Within DFT (PBEsol), MnHfSb$_{2}$ (P$\bar{3}$m1) is found to have a compression modulus of 74 GPa.

Within DFT-LDA, ordered Mg$_{0.5}$Hg$_{0.25}$Zn$_{0.25}$S (P3m1) (remark: doubtful: it includes the strain energy of another functional's geometry) is found to have a ΔE$_{f}$ of -1.02 eV atom⁻¹.